## In2Se2S (#109), selenium-on-indium antisite (SeIn), growth conditions most conducive to defect formation
r2SCAN+rVV10 with HSE06 band edges results
remark: further charges may be stable
formation energy with Fermi level in mid gap: 1.34 eV